Computed values

Bi4PtRhBa2 (Amm2, #38) by r2SCAN+rVV10 → width of the hyperbolic region 0.00 eV, ⟨ε2^inter⟩ (800–2500 nm) 27